Computed values

With HSE, we obtain for the tungsten interstitial (W_i) in germanium-I a distance between W and its nearest neighbor Ge in the +1 charge state of 2.47 Å and a distance between W and its nearest neighbor Ge in the 0 charge state of 2.45 Å.